Relaxed structures from a DFT study of the aqueous equilibrium [Bi(C5H7O2)(H2O)6]²⁺ ⇌ [Bi(C5H7O2)(OH)(H2O)2]⁺ + 3 H2O + H⁺; ligand, in any protonation state: acetylacetonate

They can include metastable forms and fragments. Learned potentials proposed many of the starting structures.

A dissolved species (1 Bi, 5 C, 14 H and 6 O atoms, charge +1, singlet), relaxed in B3LYP-D4 in a continuum of water:
26
pbc="F F F"
Bi -1.256 0.13 0.941
C 2.733 2.114 -0.309
C 1.489 1.287 -0.482
O 0.639 1.376 0.477
C 1.332 0.509 -1.642
C 0.21 -0.261 -1.993
C 0.187 -0.972 -3.319
O -0.841 -0.419 -1.272
H 3.244 1.805 0.618
H 2.45 3.172 -0.184
H 3.422 2.017 -1.157
H 2.147 0.54 -2.363
H -0.694 -0.64 -3.891
H 1.096 -0.791 -3.907
H 0.07 -2.054 -3.144
O 0.029 -1.464 1.527
O -2.893 -1.726 0.155
O -0.403 1.277 3.104
O -2.514 -0.83 3.075
H 0.803 -1.488 0.94
H -2.573 -1.991 -0.724
H -2.822 -2.526 0.702
H 0.295 1.893 2.824
H -1.081 1.834 3.522
H -1.897 -1.292 3.667
H -3.174 -1.5 2.833

A dissolved species (1 Bi, 5 C, 16 H and 7 O atoms, charge +1, singlet), relaxed in B3LYP-D4 in a continuum of water:
29
pbc="F F F"
Bi -0.918 -1.105 0.19
C 3.459 0.337 -0.288
C 1.96 0.453 -0.234
O 1.336 -0.656 -0.074
C 1.363 1.719 -0.365
C -0.012 2.013 -0.391
C -0.458 3.435 -0.597
O -0.963 1.162 -0.257
H 3.951 1.31 -0.407
H 3.817 -0.149 0.634
H 3.738 -0.32 -1.129
H 2.04 2.563 -0.492
H -1.092 3.741 0.252
H -1.083 3.489 -1.503
H 0.386 4.129 -0.693
O -1.007 -1.424 -1.935
O -3.404 -0.301 -0.018
O -0.211 0.229 2.599
O -2.579 -3.24 0.056
O 0.469 -3.331 0.254
H -0.486 -0.743 -2.392
H -3.369 0.67 -0.05
H -3.918 -0.508 0.78
H 0.459 0.888 2.357
H 0.253 -0.377 3.199
H -3.307 -3.071 -0.564
H -2.108 -4.001 -0.321
H 0.285 -3.857 1.05
H 1.397 -3.055 0.341

A dissolved species (1 Bi, 5 C, 12 H and 5 O atoms, charge +1, singlet), relaxed in B3LYP-D4 in a continuum of water:
23
pbc="F F F"
Bi 0.229 -0.207 -1.919
C 1.883 1.834 1.841
C 0.876 1.13 0.976
O 1.235 0.966 -0.249
C -0.346 0.716 1.533
C -1.412 0.088 0.87
C -2.672 -0.228 1.625
O -1.428 -0.255 -0.372
H 1.527 1.969 2.87
H 2.117 2.815 1.398
H 2.819 1.251 1.848
H -0.494 0.933 2.589
H -2.619 0.087 2.674
H -3.522 0.273 1.132
H -2.862 -1.312 1.572
O 1.006 -2.007 -1.1
O -1.466 -1.821 -3.028
O 2.645 -0.244 -2.767
H 3.286 -0.424 -2.058
H 0.363 -2.388 -0.48
H -1.863 -2.437 -2.389
H 2.917 0.609 -3.144
H -2.219 -1.349 -3.422

A dissolved species (1 Bi, 5 C, 10 H and 4 O atoms, charge +1, singlet), relaxed in B3LYP-D4 in a continuum of water:
20
pbc="F F F"
Bi 1.418 -1.485 -1.091
C 0.392 1.799 1.852
C 0.131 0.64 0.935
O 1.2 0.123 0.419
C -1.182 0.211 0.709
C -1.599 -0.859 -0.104
C -3.057 -1.202 -0.194
O -0.819 -1.608 -0.8
H -0.532 2.203 2.282
H 1.069 1.476 2.66
H 0.915 2.59 1.289
H -1.965 0.757 1.231
H -3.201 -2.241 0.146
H -3.681 -0.529 0.406
H -3.373 -1.161 -1.249
O 3.672 -0.376 -1.165
O 0.941 -0.166 -2.675
H 1.742 0.036 -3.189
H 4.301 -0.772 -0.537
H 3.63 0.566 -0.925

A dissolved species with 12 outer waters (1 Bi, 5 C, 38 H and 18 O atoms, charge +1, singlet), relaxed in B3LYP-D4 in a continuum of water:
62
pbc="F F F"
Bi 0.436 1.207 -0.06
C 4.534 3.426 -0.417
C 3.406 2.533 -0.855
O 2.288 2.704 -0.241
C 3.62 1.61 -1.889
C 2.643 0.796 -2.497
C 3.028 -0.058 -3.676
O 1.42 0.713 -2.132
H 4.711 3.285 0.662
H 4.24 4.479 -0.559
H 5.461 3.231 -0.97
H 4.622 1.571 -2.312
H 2.292 0.077 -4.484
H 4.036 0.165 -4.046
H 2.983 -1.116 -3.369
O 1.837 -0.128 0.82
O -0.634 -0.811 -1.009
O 0.641 2.249 2.277
O -1.491 0.381 1.561
H 1.878 -0.984 0.331
H -0.127 -1.248 -1.739
H -0.704 -1.51 -0.303
H 0.988 3.174 2.193
H -0.245 2.327 2.666
H -1.166 -0.274 2.228
H -2.234 -0.078 1.092
O -3.154 -3.33 -0.139
H -3.493 -2.422 0.071
H -3.832 -3.951 0.165
O -0.534 -1.524 3.25
H -0.95 -1.748 4.095
H 0.402 -1.246 3.45
O -0.635 -2.828 0.813
H -1.532 -3.179 0.617
H -0.661 -2.466 1.727
O 1.91 -2.693 -0.358
H 1.644 -2.62 -1.296
H 1.065 -2.908 0.09
O -3.707 -0.722 0.367
H -3.64 -0.288 -0.515
H -4.388 -0.225 0.882
O -3.086 2.233 2.806
H -2.984 3.076 2.339
H -2.445 1.618 2.369
O 0.503 -2.46 -2.824
H -0.314 -3.02 -2.81
H 0.65 -2.205 -3.746
O -5.312 0.789 2.01
H -4.591 1.395 2.312
H -5.96 1.363 1.574
O -1.808 -3.898 -2.516
H -2.44 -3.806 -3.244
H -2.316 -3.661 -1.705
O 2.01 -0.684 3.408
H 2.088 0.154 3.889
H 1.981 -0.426 2.441
O -2.919 0.325 -2.043
H -3.212 -0.153 -2.832
H -2.077 -0.11 -1.773
O 1.869 4.578 1.661
H 2.104 4.031 0.87
H 1.301 5.288 1.325

A dissolved species with 12 outer waters (1 Bi, 5 C, 36 H and 17 O atoms, charge +1, singlet), relaxed in B3LYP-D4 in a continuum of water:
59
pbc="F F F"
Bi -0.895 1.264 -0.683
C 1.418 2.722 2.995
C 0.206 2.371 2.178
O 0.426 2.223 0.922
C -1.043 2.239 2.813
C -2.286 2.03 2.194
C -3.537 1.993 3.023
O -2.46 1.872 0.927
H 1.179 2.883 4.053
H 1.884 3.629 2.578
H 2.155 1.907 2.903
H -1.055 2.374 3.893
H -3.343 2.2 4.083
H -4.259 2.725 2.627
H -3.999 0.997 2.923
O -0.686 -0.553 0.425
O -2.525 -0.213 -2.084
O 1.336 0.768 -1.488
H 1.942 0.371 -0.791
H -1.577 -0.844 0.746
H -2.633 -1.15 -1.79
H 1.78 1.628 -1.741
H -2.074 -0.283 -2.966
O -2.741 -2.867 -1.279
H -3.141 -3.547 -1.84
H -1.771 -3.06 -1.236
O 1.291 -0.985 2.172
H 1.245 -1.92 2.418
H 0.507 -0.831 1.578
O -0.077 -2.751 -1.018
H 0.617 -3.277 -0.555
H -0.223 -1.939 -0.462
O 3.483 -2.342 -1.595
H 4.296 -2.535 -2.086
H 2.807 -2.09 -2.267
O 1.21 -1.496 -3.066
H 0.708 -2.019 -2.39
H 1.307 -0.619 -2.629
O -1.095 -0.583 -4.376
H -0.243 -0.922 -4.01
H -0.858 0.217 -4.869
O 2.705 3.026 -1.904
H 3.238 2.878 -1.081
H 2.18 3.821 -1.726
O 4.093 2.27 0.339
H 3.778 1.336 0.365
H 3.718 2.678 1.135
O 2.099 -4.072 0.065
H 2.707 -3.518 -0.478
H 2.281 -3.816 0.983
O 3.047 -0.29 0.237
H 2.495 -0.641 0.982
H 3.328 -1.057 -0.309
O -3.223 -1.504 1.097
H -3.801 -0.794 0.745
H -3.172 -2.14 0.352
O -4.62 0.623 -0.224
H -4.149 0.405 -1.05
H -3.982 1.209 0.241

A dissolved species with 12 outer waters (1 Bi, 5 C, 40 H and 19 O atoms, charge +1, singlet), relaxed in B3LYP-D4 in a continuum of water:
65
pbc="F F F"
Bi -0.384 -0.312 0.2
C 3.065 2.109 -1.754
C 2.04 1.015 -1.656
O 1.141 1.179 -0.751
C 2.109 -0.075 -2.536
C 1.163 -1.109 -2.655
C 1.31 -2.124 -3.753
O 0.139 -1.256 -1.898
H 3.659 2.124 -0.826
H 2.555 3.082 -1.826
H 3.735 1.975 -2.612
H 2.934 -0.081 -3.246
H 0.422 -2.079 -4.406
H 2.212 -1.962 -4.355
H 1.334 -3.134 -3.311
O 1.354 -1.339 1.048
O -1.303 -2.742 0.209
O 0.135 1.539 1.907
O -1.738 -0.683 2.594
H 2.113 -0.726 1.151
H -1.632 -2.923 -0.712
H -0.501 -3.316 0.316
H 0.765 2.256 1.648
H -0.708 1.948 2.205
H -1.012 -1.112 3.106
H -2.415 -1.39 2.46
O -2.354 0.686 -1.469
H -2.64 1.452 -0.908
H -1.861 1.101 -2.218
O -2.786 2.885 0.086
H -1.896 3.212 -0.173
H -2.698 2.595 1.02
O -3.421 -2.738 1.908
H -3.437 -3.486 2.522
H -2.683 -2.928 1.279
O 3.342 0.63 1.776
H 2.935 0.571 2.676
H 4.28 0.418 1.896
O -1.996 -2.947 -2.394
H -1.234 -2.331 -2.452
H -2.793 -2.366 -2.434
O -0.289 3.501 -0.997
H 0.333 2.779 -0.748
H 0.205 4.326 -0.885
O -0.889 2.085 -3.353
H -0.085 1.594 -3.585
H -0.605 2.709 -2.649
O 1.741 0.627 4.017
H 1.09 1.005 3.385
H 1.443 -0.303 4.099
O -4.13 -1.2 -2.263
H -3.554 -0.438 -1.996
H -4.538 -0.93 -3.099
O -2.448 1.921 2.688
H -2.744 2.268 3.542
H -2.326 0.945 2.8
O 0.565 -1.855 3.557
H 0.916 -1.782 2.625
H 0.643 -2.786 3.81
O 2.256 3.19 1.429
H 2.808 2.377 1.502
H 2.451 3.694 2.233
O 1.148 -3.906 0.397
H 1.346 -4.458 1.168
H 1.412 -2.983 0.656
